Q: What does RPBE give for trigonal Li3Na3Sb2 [#156]?
A: The average volume per atom is 26 Å^3/atom.